{"compound": "ScGe2SbSe5", "space_group": "No. 156", "system": "biaxial ε∥ = -2.25%, (0001) plane", "method": "rev-vdW-DF2", "remark": "doubtful: the gap is so narrow that the bands may be inverted", "hole conductivity effective mass (directional harmonic mean) [mₑ]": 0.823}
{"compound": "Sn2WSiO8", "space_group": "No. 160", "system": "at 2 GPa", "method": "DFT (r2SCAN)", "hole conductivity effective mass (directional harmonic mean) [mₑ]": 3.005}
{"compound": "scheelite-type NaReO4", "system": "(001) in-plane biaxial strain of +3.6%, no out-of-plane cell relaxation", "method": "r2SCAN+rVV10", "remark": "doubtful", "hole conductivity effective mass (directional harmonic mean) [mₑ]": 4.023}
{"compound": "In2ScAlN4", "space_group": "No. 6", "system": "biaxial ε∥ = +2%, (100) plane", "method": "DFT (PBEsol)", "remark": "doubtful", "hole conductivity effective mass (directional harmonic mean) [mₑ]": 0.378}
{"compound": "PbSnO3", "space_group": "Pm-3m", "system": "on the lattice of PbTiO3", "method": "DFT (r2SCAN)", "hole conductivity effective mass (directional harmonic mean) [mₑ]": 0.663}
{"compound": "Al2BN3", "space_group": "No. 156", "method": "DFT (PBEsol)", "hole conductivity effective mass (directional harmonic mean) [mₑ]": 0.830}
{"compound": "InGaS2", "space_group": "No. 164", "method": "PBE+D3(BJ)", "hole conductivity effective mass (directional harmonic mean) [mₑ]": 0.315, "polycrystalline shear modulus in the Voigt-Reuss-Hill approximation [GPa]": 18.37, "E_Hill [GPa]": 46.14, "elastic stiffness coefficient c11 [GPa]": 87.98, "elastic stiffness coefficient c12 [GPa]": 26.25}
{"compound": "Cd2Zn6SeS5Te2", "space_group": "No. 35", "system": "biaxial ε∥ = +2%, (001) plane", "method": "PBE+D3", "hole conductivity effective mass (directional harmonic mean) [mₑ]": 0.284}
{"compound": "Sc2YInO6", "space_group": "No. 146", "system": "biaxial ε∥ = +1.5%, (0001) plane", "method": "DFT-LDA", "hole conductivity effective mass (directional harmonic mean) [mₑ]": 1.760, "strain energy [meV per atom]": 5.575, "average in-plane stress (tensile positive) [GPa]": 5.160}
{"compound": "MgScGaO4", "space_group": "R3m", "system": "-0.8% biaxial strain in the (0001) plane", "method": "DFT (PBEsol)", "remark": "doubtful", "hole conductivity effective mass (directional harmonic mean) [mₑ]": 1.473}
{"compound": "Mo4SeTe7", "space_group": "No. 6", "system": "biaxial ε∥ = +1.5%, (001) plane", "method": "rev-vdW-DF2", "remark": "doubtful", "hole conductivity effective mass (directional harmonic mean) [mₑ]": 1.624, "strain energy [meV per atom]": 5.081}
{"compound": "Sc2InAl2N5", "space_group": "No. 166", "system": "biaxial ε∥ = +3%, (0001) plane", "method": "DFT (PBEsol)", "hole conductivity effective mass (directional harmonic mean) [mₑ]": 0.606, "strain energy [meV per atom]": 27.89, "average in-plane stress (tensile positive) [GPa]": 13.92}
{"compound": "LaHfNO2", "space_group": "No. 24", "method": "SCAN", "hole conductivity effective mass (directional harmonic mean) [mₑ]": 1.164}
{"compound": "Sc2Ge2Te5", "space_group": "No. 164", "method": "DFT-LDA", "hole conductivity effective mass (directional harmonic mean) [mₑ]": 0.600}
{"compound": "GeSi5", "space_group": "No. 51", "system": "at 4.5 GPa", "method": "DFT (PBE)", "hole conductivity effective mass (directional harmonic mean) [mₑ]": 0.206}
{"compound": "10H-ZnS", "system": "biaxial ε∥ = -0.8%, (0001) plane", "method": "DFT-LDA", "hole conductivity effective mass (directional harmonic mean) [mₑ]": 0.414, "measured": "unstrained ZnS (phase not stated): hole mass = 0.58 m_e (300 K, zincblende and wurtzite not distinguished)"}
{"compound": "ScInN2", "space_group": "No. 31", "system": "+1.6% uniaxial deformation along [001]", "method": "r2SCAN+D3(BJ)", "hole conductivity effective mass (directional harmonic mean) [mₑ]": 1.035, "strain energy [meV per atom]": 0.923, "uniaxial stress σ (positive in tension) [GPa]": 1.288}
{"compound": "HfZrTi2O8", "space_group": "No. 21", "method": "GLLB-SC", "remark": "doubtful", "hole conductivity effective mass (directional harmonic mean) [mₑ]": 3.369}
{"compound": "In3GaSe3S", "space_group": "No. 156", "system": "biaxial ε∥ = +0.5%, (0001) plane", "method": "GLLB-SC", "hole conductivity effective mass (directional harmonic mean) [mₑ]": 0.223}
{"compound": "W4Se7Te", "space_group": "No. 156", "system": "(0001) in-plane biaxial strain of -4.5%, no out-of-plane cell relaxation", "method": "PBE+D3(BJ)", "hole conductivity effective mass (directional harmonic mean) [mₑ]": 0.631, "strain energy [meV per atom]": 66.48, "average in-plane stress (tensile positive) [GPa]": -12.79}
{"compound": "InGaSSe", "space_group": "No. 160", "system": "+1.5% uniaxial deformation along [11-20]", "method": "r2SCAN+rVV10", "hole conductivity effective mass (directional harmonic mean) [mₑ]": 0.307}
{"compound": "Mg2TiSnO6", "space_group": "No. 146", "method": "DFT (PBEsol)", "hole conductivity effective mass (directional harmonic mean) [mₑ]": 1.727}
{"compound": "Mg3SbH3", "space_group": "No. 221", "method": "DFT-LDA", "hole conductivity effective mass (directional harmonic mean) [mₑ]": 0.570}
{"compound": "Ga4SeS3", "space_group": "P3m1", "system": "+1.5% biaxial strain in the (0001) plane", "method": "PBE+D3(BJ)", "hole conductivity effective mass (directional harmonic mean) [mₑ]": 0.310, "average in-plane stress (tensile positive) [GPa]": 1.775}